Computed values

Crystal & Symmetry & Method & Result \\
\hline
Mg2RhIrO8 & Cmmm & r²SCAN & real permittivity ε′ at 633 nm 3.2; imaginary part of the dielectric constant at a wavelength of 633 nm 17 \\
HfZrCSe & P$\bar{3}$m1, trigonal & r²SCAN & Zr quadrupolar coupling magnitude 9.28 MHz; highest-frequency Zr NQR line 2.78 MHz; V$_{zz}$ at the Se nucleus 8.03 ×10²¹ V/m²; Se-site field-gradient asymmetry parameter 0.00 \\
Cs$_4$NaPa$_3$Se$_8$ & R$\bar{3}$m, rhombohedral & r2SCAN+rVV10 & E$_f$ -1.59 eV per atom \\
AcMnOTe$_2$ & C2/m, monoclinic & r²SCAN & calculated electronic band gap E$_g$ with SOC included 0.00 eV \\
TlHfS$_2$Cl & P2$_1$/m, monoclinic & r2SCAN+rVV10 & first-neighbor distance r(Hf–Cl) 2.43 angstrom; first-neighbor distance r(Hf–S) 2.50 angstrom; first-neighbor distance r(Tl–S) 3.18 angstrom \\
BaAgScS$_3$ & Pnma, orthorhombic & r2SCAN shifted to the HSE06 gap & calculated absorption onset relative to the band gap 0.70 eV; photon energy at which the direct absorption coefficient reaches 10 μm⁻¹ 3.20 eV; direct-transition absorption coefficient α(589 nm) 0.34 per μm; η$_{max}$ of an ideal 0.5 μm thick solar cell (direct transitions only) 11.6 % \\
MgCoFe$_4$O$_8$ & R3m, rhombohedral & r2SCAN+U & opposite-spin valence band edge below the VBM 0.78 eV; fully spin-polarised energy range at the bottom of the conduction band 0.43 eV \\
CaMnCoSi$_2$ & I$\bar{4}$m2, tetragonal & HSE & calculated bandgap 0.00 eV \\
ZnSnWO$_6$ & P$\bar{3}$1c, trigonal & r²SCAN & mean atomic volume 11.2 A^3/atom \\
Ti$_3$AsN & Cmcm, orthorhombic & r²SCAN & C44 107 GPa; C55 124 GPa; C66 143 GPa \\
Mg$_2$Zn & I4/mcm, tetragonal & r²SCAN & calculated bandgap 0.00 eV \\
BaHg$_2$(BO$_3$)$_2$ & P$\bar{1}$, triclinic & r²SCAN & energy separation ΔE to the next valence band 0.30 eV \\
D019 YMg$_3$ & - & r²SCAN & V$_{zz}$ at the Y nucleus 3.59 ×10²¹ V/m²; Y-site field-gradient asymmetry parameter 0.02; V$_{zz}$ at the Mg nucleus 0.76 ×10²¹ V/m²; Mg-site field-gradient asymmetry parameter 0.95; Mg quadrupolar coupling magnitude 3.65 MHz; highest-frequency Mg NQR line 0.973 MHz \\
Mo$_3$Cr & Fm$\bar{3}$m, cubic & r²SCAN & D(E$_F$) 0.48 per eV per atom \\
La2SbP & R-3m & r2SCAN+rVV10 & V$_{zz}$ at the La nucleus 0.64 ×10²¹ V/m²; La-site field-gradient asymmetry parameter 0.00; La quadrupolar coupling magnitude 3.17 MHz; highest-frequency La NQR line 0.680 MHz; V$_{zz}$ at the Sb nucleus -0.20 ×10²¹ V/m²; Sb-site field-gradient asymmetry parameter 0.00 \\
AgPdPt2O6 & Cmmm & r²SCAN & ρ × λ (worst axis) 44.9 ×10⁻¹⁶ Ω m²; transport spin polarization P$_t$ -46 % \\